First-principles data

Q: What does r2SCAN meta-GGA give for N on O's site in amorphous In-Zn oxide (In:Zn = 5:1) (mean over sites) (remark: a learned potential made the glass; not checked against measurements, and a related check on crystals missed; a single hole may be bound too weakly)?
A: The transition level below conduction band (+1/0) is 0.13 eV, the transition level below conduction band (0/-1) is -0.09 eV, the transition level above valence band (+1/0) is 0.74 eV and the transition level above valence band (0/-1) is 0.97 eV.

Q: What does ωB97M-V//ωB97X-D3(BJ) give for gaseous Si(NH2)(NMe2)2 (name: amidobis(dimethylamido)silicon) (remark: not checked against measurements)?
A: The vertical ionization energy is 6.16 eV, the adiabatic ionization energy is 4.89 eV, the vertical electron affinity is 0.12 eV, the adiabatic electron affinity is 1.07 eV and the anion vertical detachment energy is 1.76 eV.

Q: What does HSE06 hybrid DFT give for an interstitial H atom neighboring N incorporated on the O sublattice in baddeleyite-type hafnia (energetically preferred configuration in each charge state) (remark: not checked against measurements)?
A: The transition level above valence band (+2/0) is 1.59 eV, the pressure coefficient of the transition level's height above the valence band (+2/0) is -5 meV/GPa and the pressure coefficient of the transition level's depth below the conduction band (+2/0) is 6 meV/GPa.

Q: What does RPBE on r2SCAN geometries give for Cu substituting for Nb in amorphous Ni₆₀Nb₄₀ (mean of the per-site values) (remark: not checked against measurements; a learned potential made the glass; only 2 sites gave a value)?
A: The substitution energy (against bulk Cu and bulk Nb) is 0.61 eV.

Task: estimate the optB88-vdW//r2SCAN+rVV10 result for HfCl4 adsorbed on a full inhibitor layer of butylphosphonic acid (bound by BuPO3H2 + OH* → PC4H10O3* + H2O; 3.4 per nm²), less one molecule per cell, on amorphous MoO3 with 4.1 OH per nm² (a model of molybdenum's native oxide) (1.46 nm² cell) (remark: not checked against measurements; includes a rearrangement of the surface; one patch of a glass that a learned potential made; the reference layer relaxed to a lower form).
Answer: molecular adsorption energy (negative if bound) -1.34 eV

Q: What does transition-state theory on r2SCAN+rVV10 give for butanethiol adsorbed on F-terminated TiN(111) (a full F monolayer on the sites of the next N layer) (slab cell with a surface area of 0.93 nm²) (remark: not checked against measurements)?
A: The log10 of the rate constant of molecular desorption in s⁻¹ (150 °C) is 12.6.

Q: What does r2SCAN-D4//ωB97X-D3(BJ) give for the gas-phase dissociative electron attachment e⁻ + AlMe(OAc) → AlMe + OAc⁻ (remark: not checked against measurements)?
A: The thermochemical threshold energy at 0 K is 1.33 eV.

Q: What does ωB97M-V//ωB97X-D3(BJ) give for the unimolecular decomposition of the free CH₂ClI cation to I + CH₂Cl⁺ (remark: not checked against measurements)?
A: The dissociation energy at 0 K is 1.03 eV.

Q: What does DD-RSH-CAM give for Fe incorporated on the In sublattice in ordered In₀.₁₂₅Al₀.₈₇₅N in Cm, #8 (alloy with ordered site occupancies) (remark: this method missed its lab check on levels)?
A: The zero phonon line (hole capture at charge -1) is 4.13 eV, the relaxation energy (hole capture at charge -1) is 0.79 eV, the mean phonon energy (hole capture at charge -1) is 88 meV, the lower bound on the Huang Rhys factor (hole capture at charge -1) is 9.0, the classical barrier to nonradiative capture (hole capture at charge -1) is 3.55 eV and the emission peak if radiative (hole capture at charge -1) is 3.34 eV.

Q: What does HSE06-D3(BJ)//r2SCAN+rVV10 give for the reaction O-H* + (O)2BCl* → (O)3B* + HCl (later ligand exchange; following O-H* + BCl3 → O-BCl2* + HCl and then O-H* + O-BCl2* → (O)2BCl* + HCl; the grafted B is bonded to two O of the surface) on amorphous SiO₂ with a surface OH concentration of 4.1 per nm² (lateral cell area of 1.45 nm²) (remark: r2SCAN+rVV10 missed its lab check on barriers; may be largely strain; one patch of a glass that a learned potential made)?
A: The activation barrier (from the start of the path) is 1.92 eV and the reverse barrier (from the adsorbed products) is 0.57 eV.

Q: What does PBEsol ΔSCF on r2SCAN+rVV10 geometries give for an N atom (in C8H22MoN4; bonded to 2 C and Mo, and to W of the surface; N-C 1.45 to 1.47 Å, N-Mo 2.20 Å, N-surface W 2.12 Å) of reacted Mo(NMe2)4 (split into C8H22MoN4 (on W) and 2 × H (on W)) on bare W(110) (coverage 0.88 per nm²) (remark: its lab check passed, but had no case like this; other products may be lower)?
A: The core-level N 1s binding energy (from the Fermi level, calibrated to one measured line) is 398.88 eV.

Task: estimate the CCSD(T)//PBE0-D3(BJ) result for the gas-phase reaction SnCl3(NHEt) → SnHCl3 + HN=CHMe (remark: not checked against measurements).
Answer: activation enthalpy at 298 K (one step) 232.1 kJ/mol

Q: What does r2SCAN+rVV10 give for the reaction O-H* + SnCl4 → O-SnCl3* + HCl (first ligand exchange) on hydroxyl-terminated β-Ga₂O₃(010), 5.8 terminal OH and 5.8 bridging OH per nm² (lateral cell area of 1.37 nm²) (remark: the saddle covers only part of the step)?
A: The Bader charge of the reacting O atom at the transition state is -1.27 e, the Bader charge of the reacting H atom at the transition state is 0.57 e, the Bader charge of the reacting Sn atom at the transition state is 2.29 e and the Bader charge of the reacting Cl atom at the transition state is -0.70 e.

Q: What does r2SCAN with HSE06 band edges give for Ge incorporated on the Sn sublattice in rutile tin dioxide in P4₂/mnm, #136 (chemical potentials referenced to the elemental phases) (remark: not checked against measurements)?
A: The formation energy with Fermi level in mid gap is 0.69 eV and the most stable charge with Fermi level in mid gap is 0.00 e.

Q: What does r2SCAN-D4//ωB97X-D3(BJ) give for the gas-phase dissociative ionization e⁻ + Si(OMe)3(OCH2CF3) → Si(OMe)3⁺ + OCH2CF3 + 2 e⁻ (remark: not checked against measurements)?
A: The thermochemical threshold energy at 0 K is 11.29 eV.

Q: What does scalar-relativistic r2SCAN give for the isolated neutral Zr–Hg diatomic system (sign convention: + for a positive Hg end, state: lowest found)?
A: The dipole moment (0.8 Å apart) is -5.27 D, the dipole moment (0.9 Å apart) is -5.28 D, the dipole moment (1 Å apart) is -4.24 D, the dipole moment (1.1 Å apart) is -4.67 D, the dipole moment (1.2 Å apart) is -5.13 D and the dipole moment (1.3 Å apart) is -5.51 D.